Si: silicon with 2 As added and 3 Si removed, structure 7ac910; PBEsol; energy from the start 0.55 eV